Simulation summary

crystal	space group	system	theory	remark	result
Sr2In2AlPb	P3m1	+3.6% uniaxial strain along [1-100]	GGA-PBE	doubtful	shortest distance from Pb to its first shell of neighbours 3.078 Å
Sn2Pb3Si3	Pm	-	GGA-PBE	-	shortest distance from Pb to its first shell of neighbours 2.730 Å; longest distance from Pb to its first shell of neighbours 3.164 Å
Cu2PbO2	C2/c	-	r²SCAN	-	shortest distance from Pb to its first shell of neighbours 2.278 Å; longest distance from Pb to its first shell of neighbours 2.492 Å
SnGe6Pb	Pm	-	GGA-PBE	-	shortest distance from Pb to its first shell of neighbours 2.699 Å; longest distance from Pb to its first shell of neighbours 2.752 Å